## MoCu2Ga4 [I4/mmm]
isotropic Eliashberg theory in PBEsol results
superconducting transition temperature from isotropic Eliashberg theory: 0.2 K

## MoTc2Si [Fm-3m]
isotropic Eliashberg theory in PBEsol results
superconducting transition temperature from isotropic Eliashberg theory: 2.0 K

## Li3Ga4 [P-4m2]
isotropic Eliashberg theory in PBEsol results
superconducting transition temperature from isotropic Eliashberg theory: 0.0 K

## Hf2PS [P-6m2]
isotropic Eliashberg theory in PBEsol results
superconducting transition temperature from isotropic Eliashberg theory: 0.9 K

## Ba2Pd [R-3m]
isotropic Eliashberg theory in PBEsol results
superconducting transition temperature from isotropic Eliashberg theory: 0.0 K

## GaAl [P63/mmc]
isotropic Eliashberg theory in PBEsol results
superconducting transition temperature from isotropic Eliashberg theory: 4.2 K

## TaRu3H [Pm-3m]
isotropic Eliashberg theory in PBEsol results
superconducting transition temperature from isotropic Eliashberg theory: 3.8 K

## SrAuSb [P-6m2]
isotropic Eliashberg theory in PBEsol results
superconducting transition temperature from isotropic Eliashberg theory: 0.0 K

## LaPd2SiP [I4mm]
isotropic Eliashberg theory in PBEsol results
superconducting transition temperature from isotropic Eliashberg theory: 0.1 K

## Ca2Ti2P2H [I4/mmm]
isotropic Eliashberg theory in PBEsol results
superconducting transition temperature from isotropic Eliashberg theory: 0.0 K

## cubic perovskite CaPdH3
isotropic Eliashberg theory in PBEsol results
superconducting transition temperature from isotropic Eliashberg theory: 0.0 K

## LiNiAl5 [P4/mmm]
isotropic Eliashberg theory in PBEsol results
superconducting transition temperature from isotropic Eliashberg theory: 0.0 K